DFT results

When Cd3Sb2 (P-3m1, No. 164) (on the lattice of In3Sb2) is calculated with DFT (r2SCAN), the D(E) averaged from about 0.2 eV below to about 0.2 eV above E_F is 0.378 states/eV per atom, the ħω_p (directional average) is 3.025 eV, the bare in-plane plasma frequency ω_p,ab is 3.113 eV, the intraband plasma energy for polarisation parallel to the c axis is 2.840 eV, the direction-averaged resistivity scaling figure of merit (ρ_0λ) is 32.85 10⁻¹⁶ Ω m² and the ρ_0λ within the basal plane is 31.57 10⁻¹⁶ Ω m².
We ran AM05 on Au6BSn2 (Fm-3m, No. 225) and found that its D(E) averaged from about 0.2 eV below to about 0.2 eV above E_F is 0.314 states/eV per atom.
When NiSi (nickel monosilicide) (Pmmn, No. 59) is calculated with DFT (PBEsol), the D(E) averaged from about 0.2 eV below to about 0.2 eV above E_F is 0.276 states/eV per atom and the mean Fermi velocity ⟨v_F⟩ is 5.874 10⁵ m/s.
When Ta2BP (P63/mmc, No. 194) is calculated with revTPSS, the D(E) averaged from about 0.2 eV below to about 0.2 eV above E_F is 0.217 states/eV per atom.
When NbPt2 (Immm) is calculated with WC, the D(E) averaged from about 0.2 eV below to about 0.2 eV above E_F is 0.547 states/eV per atom and the mean Fermi velocity ⟨v_F⟩ is 6.152 10⁵ m/s.
When TiNiP (P-6m2, No. 187) is calculated with DFT (LDA), the D(E) averaged from about 0.2 eV below to about 0.2 eV above E_F is 0.710 states/eV per atom and the mean Fermi velocity ⟨v_F⟩ is 3.174 10⁵ m/s.
We ran DFT (PBEsol) on Hf2ZrCN (R3m) and found that its D(E) averaged from about 0.2 eV below to about 0.2 eV above E_F is 0.665 states/eV per atom, its ħω_p (directional average) is 3.048 eV, its bare in-plane plasma frequency ω_p,ab is 3.272 eV, its intraband plasma energy for polarisation parallel to the c axis is 2.542 eV, its direction-averaged resistivity scaling figure of merit (ρ_0λ) is 13.71 10⁻¹⁶ Ω m² and its ρ_0λ within the basal plane is 12.18 10⁻¹⁶ Ω m².
When IrIn2 (Fm-3m, No. 225) is calculated with DFT (LDA), the D(E) averaged from about 0.2 eV below to about 0.2 eV above E_F is 0.491 states/eV per atom and the mean Fermi velocity ⟨v_F⟩ is 8.215 10⁵ m/s.
We ran r2SCAN-L on Nb4InC2Te (P-6m2, No. 187) and found that its D(E) averaged from about 0.2 eV below to about 0.2 eV above E_F is 0.521 states/eV per atom.
When TiAl3-type TaNi3 (-2.4% biaxial strain in the (001) plane) is calculated with WC, the D(E) averaged from about 0.2 eV below to about 0.2 eV above E_F is 0.368 states/eV per atom and the mean Fermi velocity ⟨v_F⟩ is 4.436 10⁵ m/s.
We ran DFT (r2SCAN) on NbZn2Ga (P4/mmm) and found that its D(E) averaged from about 0.2 eV below to about 0.2 eV above E_F is 0.196 states/eV per atom and its mean Fermi velocity ⟨v_F⟩ is 7.984 10⁵ m/s.
When hcp gold (P63/mmc, No. 194) is calculated with LDA (VWN), the D(E) averaged from about 0.2 eV below to about 0.2 eV above E_F is 0.298 states/eV per atom and the mean Fermi velocity ⟨v_F⟩ is 12.90 10⁵ m/s.
We ran rSCAN on Zr3SiSe (Cmcm, No. 63) (+2.4% biaxial strain in the (001) plane, other dimensions held) and found that its D(E) averaged from about 0.2 eV below to about 0.2 eV above E_F is 0.551 states/eV per atom.
We ran DFT (PBEsol) on LuNiSiN (P4/nmm, No. 129) and found that its D(E) averaged from about 0.2 eV below to about 0.2 eV above E_F is 0.301 states/eV per atom, its modulus of rigidity (Hill average) is 79.34 GPa, its VRH Young's modulus is 206.0 GPa, its elastic stiffness constant C11 is 210.1 GPa, its elastic stiffness constant C12 is 142.7 GPa and its elastic stiffness constant C13 is 125.8 GPa.
We ran hybrid DFT (HSE06) on RhPt5 (Cmmm) (+3% biaxial strain in the (010) plane, other dimensions held) and found that its D(E) averaged from about 0.2 eV below to about 0.2 eV above E_F is 1.415 states/eV per atom, its strain energy E_s is 45.07 meV atom⁻¹ and its avg. in-plane stress (+ = tension) is 14.70 GPa.
We ran WC on Ca2AuGa (Fm-3m) and found that its D(E) averaged from about 0.2 eV below to about 0.2 eV above E_F is 0.530 states/eV per atom, its mean Fermi velocity ⟨v_F⟩ is 7.844 10⁵ m/s, its modulus of rigidity (Hill average) is 23.60 GPa, its VRH Young's modulus is 61.09 GPa, its elastic stiffness constant C11 is 64.57 GPa and its elastic stiffness constant C12 is 41.88 GPa.